First-principles data

When an In atom (bonded to 5 O; 3.63 Å from the defect) at interstitial H (charge +1; as a hydroxyl; nearest metals Ga at 2.4 Å, In at 2.6 Å, In at 2.6 Å, In at 2.7 Å and In at 2.9 Å) in non-crystalline In-Ga oxide of metal composition In:Ga = 1:1 is calculated with HSE06 on r2SCAN geometries (remark: such values missed their lab check, which had only other elements; a learned potential made the glass), the quadrupole coupling C_Q of ¹¹⁵In is -175 MHz.

When Mo(CO)6 adsorbed on Si-terminated tetragonal MoSi2(112) precovered with 3.6 N(CH3)2 per nm² (1.65 nm² cell) is calculated with r2SCAN+rVV10//rev-vdW-DF2 (remark: the same calculation in rev-vdW-DF2 missed its lab check on clean surfaces), the adsorption energy (negative if bound) is -0.48 eV.

When Ti at the Σ9 symmetric tilt boundary with GB plane (114) and tilt axis [1-10] in bcc W (1 solute atom per 0.85 nm²) is calculated with RPBE (remark: only its sign in r2SCAN was checked against measurements), the Rice-Wang change in the work of separation per solute atom (negative if embrittling) (solute at its most stable site on either fracture surface) is -0.09 eV.

When Ce on Be's site in wurtzite BeO (P63mc) is calculated with DD-RSH-CAM (remark: a charge may not be stable; not checked against measurements), the lowest stable charge is -4 e.

We ran r2SCAN+rVV10 on an As_2O≡Ga• centre near the interface of Al2O3 on cation-terminated In0.5Ga0.5As(001) (0.5 Å into the In0.5Ga0.5As from interface 2, the lower cation-terminated (001) face of In0.5Ga0.5As against Al2O3, total charge 0, reaction: among the atoms of Ga-H + H′2, a step that breaks In-H and H-H and forms Ga-H, In-O and H-H) (remark: one path at one site in one model; the reactants have a lower arrangement; not checked against measurements) and found that its reaction energy (final less initial state) is -0.48 eV.

When an W atom dissolved interstitially in amorphous Si4O5N2 (charge state q = +3, electron chemical potential at midgap, average over the cells' most stable sites) is calculated with r2SCAN+rVV10 on r2SCAN geometries (remark: not checked against measurements; a learned potential made the glass), the solution energy (against bulk W) is 8.14 eV and the solution energy (against a free W atom) is -0.21 eV.

We ran LAK + defect scattering theory on P on Si's site near Si on Nb's site in NbSi2 (P6222) (remark: not checked against measurements; less reliable, as a host atom has left its site; another form has nearly the same energy) and found that its residual resistivity in the dilute limit (averaged over directions) is 66.0 μΩ cm per at.%.

When F on O's site next to P on Si's site in Si2N2O (Cmc21) (charge -1, spin 1/2, about C1 symmetry, nucleus: O with 2 Si at 1.59 to 1.62 Å, 2.84 Å from the atom with the most spin) is calculated with DD-PBE0 on HSE06 geometries (remark: this charge is never the stable one), the isotropic ¹⁷O hyperfine coupling a is -27.2 MHz, the axial ¹⁷O hyperfine coupling b (A∥ = a + 2b) is -6.18 MHz, the quadrupole coupling eQVzz/h of ¹⁷O is -5.44 MHz and the net spin on the atom (in its Voronoi cell) is 0.048 electrons.

We ran PBEsol on rescaled r2SCAN geometries on the substitutional-interstitial Si-O pair (Si on the Cu site) in copper dialuminide (#140) (θ-phase, 96 lattice sites per supercell, pair distance 3.82 Å, sharing 1 host neighbour, O sitting next to 4 Al atoms) (remark: not checked against measurements; the lone Si has another site of nearly the same energy) and found that its binding energy (positive if they attract) is -0.071 eV.

When a Ga atom (neighbours O at 1.80, 1.81, 1.90 and 1.96 Å; nearest metal Zn at 2.89 Å; 4.81 Å from the defect) at an O vacancy (charge +1; the missing O was bonded to 2 Ga and 1 Zn; nearest metals Ga at 1.7 Å, Zn at 2.3 Å, Ga at 3.1 Å, Ga at 3.3 Å and Ga at 3.4 Å) in non-crystalline Ga-Zn oxide of metal composition Ga:Zn = 2:1 is calculated with LAK on r2SCAN geometries (remark: not checked against measurements; a learned potential made the glass; it may ionize in a larger cell; the isotropic part lacks core polarization; this form is never the stable one in HSE06), the isotropic ⁶⁹Ga hyperfine coupling is 57.7 MHz, the principal ⁶⁹Ga hyperfine value (smallest in size) is 56.6 MHz, the principal ⁶⁹Ga hyperfine value (middle in size) is 56.8 MHz and the principal ⁶⁹Ga hyperfine value (largest in size) is 59.9 MHz.

When an O atom (neighbours Ga at 1.87 Å (which has 4 O), Zn at 2.00 Å (4 O), Zn at 2.07 Å (4 O), Zn at 2.15 Å (4 O); 3.15 Å from the defect) at an O vacancy (charge +2; the missing O was bonded to 1 In, 1 Ga and 2 Zn; nearest metals Zn at 2.6 Å, In at 2.6 Å, Ga at 2.7 Å, Zn at 2.8 Å and Ga at 3.2 Å) in amorphous In-Ga-Zn-O (In:Ga:Zn = 1:1:4) is calculated with DFT-r2SCAN (remark: not checked against measurements; a learned potential made the glass; without the cell's charged background, about 0.2 eV higher per unit of positive charge; with the core hole its sign may differ), the initial-state O 1s binding-energy shift (relative to its element's mean in the defect-free film) is 0.82 eV and the initial-state O 1s binding-energy shift (relative to the same atom without the defect) is 0.76 eV.

When the gas-phase insertion Ti(N(CH3)2)2Cl2 + SiCl2 → Ti(N(CH3)2)2(SiCl3)Cl is calculated with ωB97X-D3(BJ), the Ti-Cl distance (broken bond, in the product) is 3.86 Å, the Ti-Cl Mayer bond order (broken bond, in the product) is 0.04, the Ti-Si distance (new bond in the product) is 2.49 Å, the Ti-Si Mayer bond order (new bond in the product) is 0.87, the Si-Cl distance (new bond in the product) is 2.06 Å and the Si-Cl Mayer bond order (new bond in the product) is 1.14.